Simulation summary

RPBE ΔSCF on r2SCAN+rVV10 geometries predicts that a surface Pd atom (bonded to 9 Pd, and to N of the adsorbate; 0.1 Å above the adsorbate-free surface's top heavy atom) beside reacted SiH(NMe2)3 (split into C6H18N3Si (on Pd) and H (on Pd)) on uncovered (111) face of palladium (0.95 nm⁻² coverage) (remark: its lab check passed, but had no case like this; other products may be lower) has an E_B(Pd 3d5/2) (E_F = 0, calibrated to one experimental line) of 335.37 eV and a Pd 3d5/2 relative binding energy (substrate line set to zero) of 0.28 eV.